- wurtzite OZn, Vac_Zn-Cu_Zn pair, charge -1, spin 1, about Cs symmetry, nucleus: Cu with 4 O at 1.82 to 1.93 Å, part of the defect and with the most spin: r2SCAN on HSE06 geometries (remark: transition-metal guests' couplings missed their lab check; the orbital term is left out, and may be large) ⁶³Cu anisotropic hyperfine constant b (A∥ = a + 2b) 7.22 MHz